crystal & space group & case & functional & remark & result \\
\hline
CHCCHCHC_ads on copper (111) & - & - & rev-vdW-DF2 & - & d(C_ads–Cu_surf), shortest 1.92 Å; length of the longest C-C bond within the adsorbed species 1.43 Å; C–H bond length in the adsorbate 1.10 Å \\
HfSi$_2$ & Cmcm, orthorhombic & chemical (antisite) disorder, long-range order parameter 0.76, where 1 is ordered and 0 random & LDA on PBEsol geometries & the lattice partly rebuilt itself on relaxing & g(E$_F$), electronic density of states per atom at the Fermi level 0.33 states/(eV atom); E − E$_{perfect}$ per atom 0.227 eV per atom \\
oxygen vacancy near the a-Al$_2$O$_3$/a-InGa$_3$Zn$_2$O$_8$ interface & - & 0.7 Å into the amorphous Al2O3 from interface 1 & TASK & one site in one model; shallow levels aren't counted; a lower structure may be missing & thermodynamically stable charge state for all Fermi levels in the gap of amorphous InGa$_3$Zn$_2$O$_8$ 2 e \\
gas-phase DEA reaction GeFBr + e⁻ → GeF + Br⁻ & - & - & B2GP-PLYP-D3(BJ)//ωB97X-D3(BJ) & not checked against measurements & minimum energy thermochemically required for the reaction at 0 K 0.37 eV \\
α-cristobalite SiO2(101) with 4.9 Si-CH3 per nm² & - & band of the antisymmetric deformation of CH3 bonded to Si (16 modes per cell), 1.6 nm² cell & r2SCAN+rVV10 & such values missed their lab check in r2SCAN+rVV10 & intensity-weighted harmonic frequency ΣI_iω_i/ΣI_i 1431 cm^-1; ν̃_harm with H replaced by ²H 1033 cm^-1 \\
MoO(CH2CHCHCH2) adsorbed on Mo(110) & - & - & rev-vdW-DF2 & close to its periodic image, so may depend on the cell's size & shortest adsorbate-surface Mo-Mo bond length 2.42 Å; d(C_ads–Mo_surf), shortest 2.17 Å; d(H_ads–Mo_surf), shortest 2.04 Å; d(O_ads–Mo_surf), shortest 2.08 Å; r$_{max}$(C–H), adsorbate-internal bonds 1.16 Å; length of the longest C-C bond within the adsorbed species 1.49 Å \\
polar o-ZrO$_2$ with 6.25% of the cations replaced by Ti & - & clamped to the polar phase's (111) plane at -1% biaxial strain, in its own lowest orientation, one quasi-random Zr30Ti2O64 cell & r2SCAN+rVV10 & not checked against measurements & computed E$_g$ (counting any defect levels) 3.45 eV \\
Rh$_2$Si & Pnma, orthorhombic & V_Rh-V_Si divacancy & RPBE & not checked against measurements & E$_b$ (Si vacancy and Rh vacancy, positive = bound) 0.15 eV \\
tetragonal ZrO$_2$ (P42/nmc) & - & clamped to the polar phase's (001) plane at 0% biaxial strain, in its own lowest orientation & r2SCAN+rVV10 & this method missed its lab check & mean static dielectric constant at fixed strain 51.9; static relative permittivity perpendicular to the film plane, strain held fixed, 4-fold axis lying in the plane 69.7; lowest principal low-frequency permittivity at constant strain, electronic plus ionic 17.8; intermediate principal value of the clamped static dielectric tensor 68.1; highest principal static relative permittivity at constant strain 69.7 \\
Ga-doped W(110) (one substitutional dopant, site 2.2 Å below the surface) & - & - & r2SCAN+rVV10 on rescaled rev-vdW-DF2 geometries & the same calculation in rev-vdW-DF2 missed its lab check on pure metals & E$_{form}$(Ga_W) with respect to GaH$_3$(g) − 3/2 H$_2$(g) and solid W -0.65 eV; E$_{seg}$ (vs. equivalent site 4.4 Å deep, negative when this site is preferred) 0.16 eV \\
NbCl$_5$ + HCOOH → Nb(HCOO)Cl$_4$ + HCl (gas-phase protonolysis) & - & - & ωB97X-D3(BJ) & - & distance between the newly bonded Nb and O atoms in the first product 2.17 Å; Mayer bond order (MBO) of the newly formed Nb–O bond in the first product 1.12; first product's Hirshfeld charge on niobium 0.78 e; H–Cl internuclear separation for the new bond in the second-listed product 1.28 Å; Mayer bond order (MBO) of the newly formed H–Cl bond in the second product 0.99 \\
c-Si & - & chlorine–antimony complex (Cl$_{i}$–Sb$_{Si}$), net spin 0 μB at charge +2 and 1 μB at charge +1 & HISS & one charge is never the lowest (negative U); the pair isn't bound at some charges; such barriers missed their lab check, and real ones can be far lower & ΔE$_b$ for hole capture, q = +1 (classical, from potential energy curves along the configuration coordinate) 0.22 eV \\